* Ta2W3CN4 in P-6m2, O substituting for C, 1 in 4: PBEsol DOS near E$_F$ (about ±0.4 eV) 0.370 states/eV per atom
* trigonal ordered Mg$_{0.5}$Cd$_{0.5}$Se in P3m1, no. 156: MACE-MPA-0 (machine-learned potential) mean atomic volume 28.7 A^3/atom
* orthorhombic ThAu$_2$Al$_2$ in Cmme, no. 67, Cu$_\text{Au}$ defect (5-fold site), 1 in 12: PBEsol substitution energy E$_{sub}$ 0.93 eV
* tetragonal BaPbAl$_4$Te$_8$ in P422, no. 89, V$_\text{Te}$[0] defect, 28-atom cell: HSE06 calculated largest energy gap near the Fermi level 1.954 eV, calculated HOMO-LUMO gap 1.954 eV
* cubic LiZn(1 1 0) surface in Pm$\bar{3}$m, no. 221, 4.3 Å film: SevenNet-l3i5 (machine-learned potential) E$_{surf}$ 0.40 J m⁻²
* CsAuBr3 perovskite in I4/mmm, neutral Au vacancy (4-fold site), 30-atom cell, from the pure elements: revPBE+D3(BJ) (remark: doubtful: it includes the strain energy of another functional's geometry) E$_{form}$ 0.80 eV
* zinc blende GaN in F$\bar{4}$3m, no. 216: HSE06@PBE calculated bandgap energy 3.04 eV [expt.: band gap = 3.23 eV (cubic, 300 K)]
* cubic TiNbRu$_2$(1 1 0) surface in Fm$\bar{3}$m, no. 225, 4.4 Å film: PBEsol DOS near E$_F$ (about ±0.2 eV) 0.858 states/eV per atom
* lautite (CuAsS), Cu$_\text{S}$[0] defect, 24-atom cell: PBEsol DOS near E$_F$ (about ±0.4 eV) 0.174 states/eV per atom
* orthorhombic Fe$_2$CoNi(0 0 1) surface in Cmcm, no. 63, 4.1 Å film: PBE avg. NN distance r$_{NN}$ 2.380 Å, slab thickness between the outermost nuclei 2.201 Å, minimum distance between any two atoms 2.372 Å
* monoclinic ordered GeS$_{0.2}$Te$_{0.8}$ in Cm, no. 8: PBE lattice parameter along the a axis 7.593 Å, unit cell dimension b 4.151 Å, lattice constant c 16.97 Å, mass density 5.661 g/cm³, avg. NN distance r$_{NN}$ 2.739 Å, angle β between the conventional lattice vectors a and c 96.62 degrees
* cubic Cs$_3$TeH in Pm$\bar{3}$m, no. 221: PET-OMat-S (machine-learned potential) mean atomic volume 42.5 A^3/atom
* orthorhombic Fe$_3$CoB$_2$ in Fmm2, no. 42: PET-OMat-S (machine-learned potential) ΔH$_f$ -0.30 eV/atom
* rhombohedral CaAg$_4$Bi$_2$(10$\bar{1}$0) surface in R$\bar{3}$m, no. 166, 4.2 Å film: MACE-MPA-0 (machine-learned potential) E$_{surf}$ 0.57 J m⁻²
* ZrSiC2 in P3m1: PBE lattice parameter along the a axis 3.323 Å, lattice constant c 16.85 Å
* hexagonal HfC in P6$_3$/mmc, no. 194: r²SCAN mean atomic volume 14.8 A^3/atom
* trigonal HfSSe in P3m1, no. 156, free-standing 2D crystal, 1 layer: PBE+D3(BJ) CBM depth below vacuum 5.00 eV
* Ta2O5 in Pbam, neutral O vacancy (site 3 of 3), 28-atom cell, O-rich: RPBE E$_{form}$ 6.15 eV
* MoPt, (100)-oriented slab, about 9 Å thick ({0001} on the underlying hexagonal axes), with Ni for the outermost Mo: PBE DOS near E$_F$ (about ±0.2 eV) 1.163 states/eV per atom, near-E$_F$ spin polarization -8.89 %, largest on-site spin moment 0.148 μ_B
* orthorhombic AuCuSb(0 1 0) surface in Pmm2, no. 25, 14.7 Å film: PBEsol E$_{surf}$ 0.75 J m⁻²
* monoclinic Zr$_3$MoC$_4$(0 1 0) surface in C2/m, no. 12, 4.9 Å film: r²SCAN+rVV10 (remark: doubtful: it includes the strain energy of another functional's geometry) E$_{surf}$ 3.40 J m⁻²
* monoclinic PtPdSi$_2$ in P2$_1$/m, no. 11, V$_\text{Si}$[0] defect (site 1 of 2), 32-atom cell: PBEsol mean radial displacement of the defect's first coordination shell (positive outward) -0.009 Å, largest displacement of a host atom 0.150 Å
* orthorhombic InGa$_2$Sb$_3$ in Imm2, no. 44: PBE+D3(BJ) (remark: doubtful: it includes the strain energy of another functional's geometry) ΔH$_f$ -0.07 eV/atom
* AgHF2 in R-3m, (10-10) surface, 7.8 Å film: PBE calculated bandgap energy 0.71 eV